First-principles data

| crystal | symmetry | case | theory | remark | result |
|---|---|---|---|---|---|
| molybdenite (MoS2) | P63/mmc | sodium at the molybdenum position (Na_Mo) | r2SCAN+rVV10 with HSE06 band edges | a lower state may be missing | zero-phonon line for hole capture in charge state -2 0.94 eV; reorganization energy for hole capture by the q = -2 defect 0.05 eV; emission linewidth at 300 K for hole capture by the -2 charge state 0.12 eV |
| rutile MgF2 | P42/mnm | C on F's site | HSE06 hybrid DFT | a charge may not be stable | E_ZPL (electron capture, initial charge +1) 5.04 eV; Franck–Condon shift for electron capture at charge +1 5.32 eV; average phonon energy ⟨ħω⟩ for electron trapping at a defect of charge +1 20 meV; lower bound to the Huang-Rhys S factor for electron capture at a centre in charge state +1 260.8; classical barrier for nonradiative electron capture in the +1 charge state 0.00 eV |